DFT results

According to r²SCAN+D4, V2O5 (vanadium pentoxide) [C2/m] has an exfoliation energy of 14.8 meV/Å².